{"compound": "elemental ruthenium (Ru)", "space_group": "P63/mmc, No. 194", "system": "Mn_Ru + C_i defect complex, 96-site cell, d_pair = 4.50 Å, 1 host neighbor in common, CN(C–Ru) = 6", "method": "r²SCAN", "remark": "the functionals find different magnetic states", "atomic magnetic moment of manganese [μ_B]": 3.17, "atomic magnetic moment of carbon [μ_B]": 0.01}
{"compound": "Co", "space_group": "Fm-3m", "system": "Mn-O pair (Mn on Co's site and interstitial O), 108-site supercell, 1.94 Å apart, sharing 4 host neighbours, O beside 5 Co", "method": "r²SCAN", "remark": "the functionals find different magnetic states", "atomic magnetic moment of manganese [μ_B]": 3.43, "atomic magnetic moment of oxygen [μ_B]": 0.14}
{"compound": "iridium (Ir)", "space_group": "Fm-3m, No. 225", "system": "Mn–Mn solute pair (both atoms on Ir lattice sites), supercell of 108 sites, antiferromagnetically aligned pair, relaxed distance 4.72 Å, unrelaxed 4.72 Å, 2 shared host neighbours", "method": "r²SCAN", "atomic magnetic moment of manganese [μ_B]": 3.54}
{"compound": "elemental rhodium (Rh)", "space_group": "Fm-3m, No. 225", "system": "point defect Mn(Rh), periodic simulation cell of 108 sites", "method": "r²SCAN", "remark": "this functional magnetizes the host in some of these cells, perhaps spuriously", "atomic magnetic moment of manganese [μ_B]": 3.72}
{"compound": "Ti2AlN", "space_group": "P63/mmc", "system": "Mn on Ti's site", "method": "PBEsol on r²SCAN geometries", "atomic magnetic moment of manganese [μ_B]": 2.19}
{"compound": "wolfram (W)", "space_group": "Im-3m, No. 229", "system": "manganese as a solute on the (110) face, substitutional Mn on a mid-terrace top-layer W site of unreconstructed vicinal (5 4 -1), 11.6 Å wide terraces, one Mn every 8.2 Å along the [1-11] step direction", "method": "GGA-PBEsol", "atomic magnetic moment of manganese [μ_B]": 2.3}